DFT results

AgCd₂AlSe₄ [Pmn2₁], temperature: 300 by r2SCAN meta-GGA -> lattice thermal conductivity in its best direction at 300 K by the Boltzmann equation in r2SCAN 1.73 W/(m K), mean lattice thermal conductivity with one isotope of each element at 300 K by the Boltzmann equation in r2SCAN 1.53 W/(m K), share of the heat-carrying phonons' scattering that is by four-phonon collisions at 300 K by the Boltzmann equation in r2SCAN 25.6 %, free path beyond which half of the heat is carried at 300 K by the Boltzmann equation in r2SCAN 108.9 nm, lattice thermal conductivity along a at 300 K by the Boltzmann equation in r2SCAN 1.56 W/(m K), lattice thermal conductivity along b at 300 K by the Boltzmann equation in r2SCAN 1.28 W/(m K)
Al₄GeO₈ [C2/m] by r2SCAN meta-GGA -> magnetic moment 0.0 μB per atom